First-principles data

When the reaction N-H* + SiH2(NMe2)2 → N-SiH2(NMe2)* + HNMe2 (first ligand exchange) on β-Si3N4(0001) with 6.0 NH2 and 6.0 NH per nm² (1.50 nm² cell) is calculated with transition-state theory on HSE06-D3(BJ)//r2SCAN+rVV10 with a CCSD(T) cluster correction (remark: r2SCAN+rVV10 missed its lab check on barriers; a higher saddle may lie on the way), the lg(k/s⁻¹) for passage over the barrier from the adsorbed state at 100 °C is -4.8, the lg(k/s⁻¹) for passage over the barrier from the adsorbed state at 200 °C is -1.4, the lg(k/s⁻¹) for passage over the barrier from the adsorbed state at 300 °C is 0.8 and the lg(k/s⁻¹) for passage over the barrier from the adsorbed state at 400 °C is 2.3.

We ran r²SCAN on Si on Ga's site next to interstitial F in wurtzite GaN (space group P63mc) (charge 0, Cs symmetry, local vibrational mode: the highest of 10 found about its light atoms) (remark: further local modes may be missing) and found that its fraction of the mode's kinetic energy on one N atom 1.84 Å from the defect Si atom is 0.81 and its fraction of the mode's kinetic energy localized on the defect's F atom is 0.10.

When the gas-phase dissociative ionization e⁻ + MgCp(SiH3) → MgCp + SiH3⁺ + 2 e⁻ is calculated with ωB97M-V//ωB97X-D3(BJ) (remark: not checked against measurements), the thermochemical threshold at 0 K is 10.71 eV.

When SiH3 adsorbed on Rh(111) precovered with 2.5 Me-amd per nm² (1.57 nm² cell, Me-amd: N,N'-dimethylacetamidinate) is calculated with optB88-vdW//rev-vdW-DF2 (remark: the same calculation in rev-vdW-DF2 missed its lab check on clean surfaces; a bond is so stretched that an adsorbate may be little more than its pieces), the formation energy referenced to gas-phase SiH$_4$ and H$_2$ is -2.13 eV.